| Formula | Space group | Case | Method | Remark | Surface energy [J/m2] |
|---|---|---|---|---|---|
| PbSnS2 (110) | P4/mmm | 5.8 Å film | PET-OMat-S (machine-learned potential) | - | 0.04 |
| HfO2 | P42/nmc | (100) surface, 10.8 Å film | DFT-r2SCAN | doubtful: it includes the strain energy of another functional's geometry | 1.27 |
| AlNi2As (010) | Pmc2_1 | 5.7 Å film | DFT-PBE | - | 0.84 |
| Re2Ta (110) | I4/mmm | 8.9 Å film | PET-MAD-S 1.6 (machine-learned potential) | - | 2.84 |